DFT results

ordered CaIn1.5Ga0.5Te4 (No. 6), ε_biax = +2.4% in the (010) plane
functional: GGA-PBEsol
E(ε) − E(0): 7.257 meV atom⁻¹
average in-plane stress (tensile positive): 1.435 GPa

Zr8FeNi3 (No. 89)
functional: GGA-PBEsol
K0: 128 GPa

Ta3VRh4 (No. 139)
functional: r2SCAN+rVV10
density of states within about 0.2 eV of the Fermi energy: 0.842 states/eV per atom

Ag2CuPS4 (No. 82)
functional: r2SCAN+D3(BJ)
hole eff. mass (directional harmonic avg.): 0.872 m₀

Ga2Se3 (gallium(III) selenide) (No. 109), +2.4% equibiaxial strain in (001), other strain components zero
functional: GGA-PBEsol
static εr: 8.8

ordered HgGe0.5Si0.5As2 (No. 82)
functional: r2SCAN meta-GGA
average volume per atom: 24.7 A^3/atom

ScBiSbInO6 (R3)
functional: r2SCAN meta-GGA
Hill-averaged shear modulus GH: 35.14 GPa
polycrystalline Young's modulus (Hill): 84.86 GPa
c11: 140.1 GPa
c12: 57.78 GPa
c13: 3.74 GPa
c33: 71.00 GPa

ordered WSi0.5Ge0.5 (No. 10)
functional: HSE06 hybrid DFT
E_form: 0.42 eV/atom

YZnGa2 (No. 123)
functional: r2SCAN meta-GGA
average volume per atom: 18.8 A^3/atom

MnGa2S4 (I-4), -3% biaxial strain in the (001) plane
functional: HSE06 hybrid DFT
strain perpendicular to the (001) plane: 3.202 %

ordered In0.5Al1.5NAs (No. 156), ε_biax = -1% in the (11-20) plane
functional: GGA-PBEsol
calculated energy gap: 0.00 eV

Be3MgS2Se2 (No. 160)
functional: GGA-PBEsol
me*: 0.38 m₀

delta-Pd2Al3 (No. 164)
functional: r2SCAN meta-GGA
density of states within about 0.2 eV of the Fermi energy: 0.215 states/eV per atom

InSbGeTe4 (No. 160), ε_biax = +1% in the (0001) plane
functional: rVV10
average volume per atom: 32.1 A^3/atom

Li2CdI4 (No. 12)
functional: GGA-PBEsol
E_form: -1.08 eV/atom

Cs2NaIrCl6 (No. 225), +1.6% strain along [110], no Poisson relaxation
functional: r2SCAN meta-GGA
mean nearest-neighbour distance: 2.670 angstrom
min. Cs–1NN distance: 3.653 angstrom
longest Cs bond length in the first coordination shell: 3.711 angstrom

SrNiAuCd (No. 160), ε_biax = +1.5% in the (11-20) plane
functional: TASK
density of states within about 0.2 eV of the Fermi energy: 0.371 states/eV per atom
mean Fermi speed: 6.095 10⁵ m/s

Fe2CoIr6 (No. 162), ε_biax = +4.5% in the (0001) plane
functional: WC
total magnetic moment per atom: 0.78 Bohr magnetons per atom

ordered AlP0.25As0.75 (No. 38)
functional: PET-OMAD-S (machine-learned potential)
E_form: -0.46 eV/atom

AgIn3As2S2 (No. 115)
functional: MN15
calculated direct band gap: 1.960 eV

Y2ScSi6 (No. 191)
functional: HSE06 hybrid DFT
remark: doubtful
density of states within about 0.2 eV of the Fermi energy: 0.491 states/eV per atom

MgIn2SeS3 (No. 1)
functional: r2SCAN meta-GGA
me*: 0.25 m₀

B20 CoSi (P213)
functional: GGA-PBEsol
polycrystalline P-wave velocity: 7.765 km s⁻¹
transverse acoustic velocity vT in polycrystalline form: 4.327 km s⁻¹
elastic Debye temperature θD: 654.0 K
experiment: Debye temperature 625 K (B20, from elastic constants)

AlSe2 (C2/m)
functional: HSE06+D3(BJ)
calculated energy gap: 1.41 eV